{"compound": "GdY3Cu2O8", "space_group": "Amm2", "method": "GGA-PBEsol", "average distance from Y to its 4 nearest neighbors [Å]": 2.227}
{"compound": "Gd3YCu2O8", "space_group": "Amm2", "method": "GGA-PBEsol", "average distance from Y to its 4 nearest neighbors [Å]": 2.232}